Simulation summary

PBEsol ΔSCF on r2SCAN+rVV10 geometries predicts that an N atom (in F4H2MoN; bonded to 2 H and Mo) of the adsorbed product of the step N-MoF5* + NH3 → N-MoF4(NH2)* + HF (earlier: MoF6 binds at N-H and loses F as HF) on (0001) face of beta-Si3N4 bearing 6.0 NH2 and 6.0 NH species per square nanometre (adsorbate coverage of 0.67 per nm²) (remark: its lab check passed, but had no case like this; the product may have lower forms; less sure, as electrons probably drifted into a level that the hole pulls down) has a core-level N 1s binding energy (from the vacuum level of the adsorbate-free surface, calibrated to one measured line) of 401.94 eV and a core-level N 1s binding-energy shift (relative to the substrate's own line) of 1.39 eV. HSE06 ΔSCF on r2SCAN+rVV10 geometries gives an N atom (in a molecule with no bond to the surface; bonded to 2 C and Ta; accepting an H bond from O) of intact adsorbed Ta(NMe2)5 on OH-terminated amorphous SiO2 (4.1 OH nm⁻²) (adsorbate coverage of 0.69 per nm²) (remark: its lab check passed, but had no case like this; one small patch, and a learned potential made the glass; the surface is metastable, as it has a lower form; at best metastable, as a reacted form is lower) a core-level N 1s binding energy (from the vacuum level of the adsorbate-free surface, calibrated to one measured line) of 403.77 eV.